r²SCAN + T-matrix and Boltzmann transport predicts that a H interstitial defect (H_i) in wurtzite InN (P63mc) (defects of charge +1 at 1 × 10²⁰ cm⁻³, no scattering by free electrons or holes) (remark: this method missed its lab check on dopants that give free carriers; the defect's scattering is probably a little low; rough, as an atom is too loosely held to be harmonic) has an average inverse relaxation time for phonon-defect scattering at 0.5 THz (force-constant change ΔK only) of 0.014 ns⁻¹, an average inverse relaxation time for phonon-defect scattering at 1 THz (force-constant change ΔK only) of 0.27 ns⁻¹, an average inverse relaxation time for phonon-defect scattering at 1.5 THz (force-constant change ΔK only) of 2.3 ns⁻¹, an average inverse relaxation time for phonon-defect scattering at 2 THz (force-constant change ΔK only) of 21 ns⁻¹, an average inverse relaxation time for phonon-defect scattering at 3 THz (force-constant change ΔK only) of 42 ns⁻¹ and an average inverse relaxation time for phonon-defect scattering at 4 THz (force-constant change ΔK only) of 30 ns⁻¹.
r²SCAN + T-matrix and Boltzmann transport predicts that Nb at the C position (Nb_C) in 4H-SiC (4H structure, niobium relaxes away from the quasi-cubic carbon site, net charge +1, 1 × 10^20 defects/cm^3, ignoring scattering by free carriers) (remark: this method missed its lab check on dopants that give free carriers; the defect's scattering is probably a little low) has an average inverse relaxation time for phonon-defect scattering at 2 THz (force-constant change ΔK only) of 0.30 ns⁻¹, an average inverse relaxation time for phonon-defect scattering at 3 THz (force-constant change ΔK only) of 1.6 ns⁻¹, an average inverse relaxation time for phonon-defect scattering at 4 THz (force-constant change ΔK only) of 6.4 ns⁻¹, an average inverse relaxation time for phonon-defect scattering at 6 THz (force-constant change ΔK only) of 120 ns⁻¹, an average inverse relaxation time for phonon-defect scattering at 8 THz (force-constant change ΔK only) of 170 ns⁻¹ and an average inverse relaxation time for phonon-defect scattering at 12 THz (force-constant change ΔK only) of 200 ns⁻¹.
PBEsol (partly with r²SCAN force constants) + T-matrix and Boltzmann transport gives Cl at the O position (Cl_O) in β-Ga2O3 (C2/m) (3-fold O site, two of its bonds to octahedral Ga, q = +1, without phonon-carrier scattering, defect density 1e20 cm⁻³) (remark: the same calculation in r2SCAN missed its lab check on dopants that give free carriers; the defect's scattering is probably a little low; the longest shear waves are probably too slow) an average inverse relaxation time for phonon-defect scattering at 1 THz (force-constant change ΔK only) of 0.17 ns⁻¹.
PBEsol (partly with r²SCAN force constants) + T-matrix and Boltzmann transport gives Ta on Sn's site in rutile SnO2 (P42/mnm) (charge +1, no free-carrier scattering, 1e20 defects/cm³) (remark: the same calculation in r2SCAN missed its lab check on dopants that give free carriers; the defect's scattering is probably a little low) an average inverse relaxation time for phonon-defect scattering at 1.5 THz (force-constant change ΔK only) of 0.33 ns⁻¹, an average inverse relaxation time for phonon-defect scattering at 2 THz (force-constant change ΔK only) of 2.5 ns⁻¹, an average inverse relaxation time for phonon-defect scattering at 3 THz (force-constant change ΔK only) of 34 ns⁻¹, an average inverse relaxation time for phonon-defect scattering at 4 THz (force-constant change ΔK only) of 22 ns⁻¹, an average inverse relaxation time for phonon-defect scattering at 6 THz (force-constant change ΔK only) of 27 ns⁻¹ and an average inverse relaxation time for phonon-defect scattering at 8 THz (force-constant change ΔK only) of 79 ns⁻¹.
r²SCAN + T-matrix and Boltzmann transport gives Sc on In's site in ZnInGaO4 (R3m) (ordered model, neutral, 1e20 defects/cm³) (remark: this method missed its lab check; the real, disordered material conducts heat much less well) an average inverse relaxation time for phonon-defect scattering at 0.5 THz (force-constant change ΔK only) of 0.00017 ns⁻¹, an average inverse relaxation time for phonon-defect scattering at 1 THz (force-constant change ΔK only) of 0.0028 ns⁻¹, an average inverse relaxation time for phonon-defect scattering at 1.5 THz (force-constant change ΔK only) of 0.021 ns⁻¹, an average inverse relaxation time for phonon-defect scattering at 2 THz (force-constant change ΔK only) of 0.17 ns⁻¹, an average inverse relaxation time for phonon-defect scattering at 3 THz (force-constant change ΔK only) of 12 ns⁻¹ and an average inverse relaxation time for phonon-defect scattering at 4 THz (force-constant change ΔK only) of 8.9 ns⁻¹.
HSE06 (partly with r²SCAN force constants) + T-matrix and Boltzmann transport gives F at the O position (F_O) in baddeleyite-type HfO2 (threefold-coordinated O site, +1 charge state, free-carrier scattering neglected, defect concentration 1×10²⁰ cm⁻³) (remark: the same calculation in r2SCAN missed its lab check on dopants that give free carriers; the defect's scattering is probably a little low; the host's anharmonic force constants fit less well than usual) an average inverse relaxation time for phonon-defect scattering at 1.5 THz (force-constant change ΔK only) of 0.37 ns⁻¹, an average inverse relaxation time for phonon-defect scattering at 2 THz (force-constant change ΔK only) of 1.3 ns⁻¹, an average inverse relaxation time for phonon-defect scattering at 3 THz (force-constant change ΔK only) of 7.8 ns⁻¹, an average inverse relaxation time for phonon-defect scattering at 4 THz (force-constant change ΔK only) of 19 ns⁻¹, an average inverse relaxation time for phonon-defect scattering at 6 THz (force-constant change ΔK only) of 30 ns⁻¹ and an average inverse relaxation time for phonon-defect scattering at 8 THz (force-constant change ΔK only) of 47 ns⁻¹.
HSE06 (partly with r²SCAN force constants) + T-matrix and Boltzmann transport predicts that a C interstitial defect (C_i) in wurtzite AlN (P63mc) (defects of charge -2 at 1 × 10²⁰ cm⁻³, no scattering by free electrons or holes) (remark: the same calculation in r2SCAN missed its lab check on dopants that give free carriers; the defect's scattering is probably a little low; from a small supercell, whose images affect the defect strongly) has an average inverse relaxation time for phonon-defect scattering at 2 THz (force-constant change ΔK only) of 1.5 ns⁻¹, an average inverse relaxation time for phonon-defect scattering at 3 THz (force-constant change ΔK only) of 8.7 ns⁻¹, an average inverse relaxation time for phonon-defect scattering at 4 THz (force-constant change ΔK only) of 32 ns⁻¹, an average inverse relaxation time for phonon-defect scattering at 6 THz (force-constant change ΔK only) of 180 ns⁻¹, an average inverse relaxation time for phonon-defect scattering at 8 THz (force-constant change ΔK only) of 140 ns⁻¹ and an average inverse relaxation time for phonon-defect scattering at 12 THz (force-constant change ΔK only) of 130 ns⁻¹.
HSE06 (partly with r²SCAN force constants) + T-matrix and Boltzmann transport gives vanadium on a lattice site in diamond cubic Si (defect conc. 1E20/cm3, q = -1, 2 unpaired e⁻, excl. free-carrier scattering) (remark: the same calculation in r2SCAN missed its lab check on dopants that give free carriers; leaves out scattering by the defect's spin or reorientation; from a small supercell, whose images affect the defect strongly) an average inverse relaxation time for phonon-defect scattering at 1 THz (force-constant change ΔK only) of 0.20 ns⁻¹, an average inverse relaxation time for phonon-defect scattering at 1.5 THz (force-constant change ΔK only) of 1.1 ns⁻¹, an average inverse relaxation time for phonon-defect scattering at 2 THz (force-constant change ΔK only) of 4.1 ns⁻¹, an average inverse relaxation time for phonon-defect scattering at 3 THz (force-constant change ΔK only) of 63 ns⁻¹, an average inverse relaxation time for phonon-defect scattering at 4 THz (force-constant change ΔK only) of 220 ns⁻¹ and an average inverse relaxation time for phonon-defect scattering at 6 THz (force-constant change ΔK only) of 110 ns⁻¹.
PBEsol (partly with r²SCAN force constants) + T-matrix and Boltzmann transport gives Be on Zn's site in zinc-blende ZnSe (F-43m) (neutral, 1e20 defects/cm³) (remark: the same calculation in r2SCAN missed its lab check; a lower structure may have been missed; this charge state may not be the stable one) an average inverse relaxation time for phonon-defect scattering at 0.5 THz (force-constant change ΔK only) of 0.012 ns⁻¹, an average inverse relaxation time for phonon-defect scattering at 1 THz (force-constant change ΔK only) of 0.31 ns⁻¹, an average inverse relaxation time for phonon-defect scattering at 1.5 THz (force-constant change ΔK only) of 3.4 ns⁻¹, an average inverse relaxation time for phonon-defect scattering at 2 THz (force-constant change ΔK only) of 20 ns⁻¹ and an average inverse relaxation time for phonon-defect scattering at 3 THz (force-constant change ΔK only) of 31 ns⁻¹.
PBEsol (partly with r²SCAN force constants) + T-matrix and Boltzmann transport gives In at the B position (In_B) in c-BN (neutral point defects, number density 1·10²⁰ cm⁻³) (remark: the same calculation in r2SCAN missed its lab check; from a small supercell, whose images affect the defect strongly) an average inverse relaxation time for phonon-defect scattering at 3 THz (force-constant change ΔK only) of 0.17 ns⁻¹, an average inverse relaxation time for phonon-defect scattering at 4 THz (force-constant change ΔK only) of 0.56 ns⁻¹, an average inverse relaxation time for phonon-defect scattering at 6 THz (force-constant change ΔK only) of 3.6 ns⁻¹, an average inverse relaxation time for phonon-defect scattering at 8 THz (force-constant change ΔK only) of 18 ns⁻¹, an average inverse relaxation time for phonon-defect scattering at 12 THz (force-constant change ΔK only) of 200 ns⁻¹ and an average inverse relaxation time for phonon-defect scattering at 16 THz (force-constant change ΔK only) of 120 ns⁻¹.
HSE06 (partly with r²SCAN force constants) + T-matrix and Boltzmann transport gives interstitial N in C (Fd-3m) (charge -1, no free-carrier scattering, 1e20 defects/cm³) (remark: the same calculation in r2SCAN missed its lab check on dopants that give free carriers; from a small supercell, whose images affect the defect strongly) an average inverse relaxation time for phonon-defect scattering at 4 THz (force-constant change ΔK only) of 0.085 ns⁻¹, an average inverse relaxation time for phonon-defect scattering at 6 THz (force-constant change ΔK only) of 0.49 ns⁻¹, an average inverse relaxation time for phonon-defect scattering at 8 THz (force-constant change ΔK only) of 2.1 ns⁻¹, an average inverse relaxation time for phonon-defect scattering at 12 THz (force-constant change ΔK only) of 15 ns⁻¹, an average inverse relaxation time for phonon-defect scattering at 16 THz (force-constant change ΔK only) of 71 ns⁻¹ and an average inverse relaxation time for phonon-defect scattering at 24 THz (force-constant change ΔK only) of 79 ns⁻¹.
r²SCAN + T-matrix and Boltzmann transport predicts that Al on Zn's site in wurtzite ZnO (P63mc) (charge +1, no free-carrier scattering, 1e20 defects/cm³) (remark: this method missed its lab check on dopants that give free carriers; the defect's scattering is probably a little low) has an average inverse relaxation time for phonon-defect scattering at 1.5 THz (force-constant change ΔK only) of 1.0 ns⁻¹, an average inverse relaxation time for phonon-defect scattering at 2 THz (force-constant change ΔK only) of 2.7 ns⁻¹, an average inverse relaxation time for phonon-defect scattering at 3 THz (force-constant change ΔK only) of 17 ns⁻¹ and an average inverse relaxation time for phonon-defect scattering at 4 THz (force-constant change ΔK only) of 30 ns⁻¹.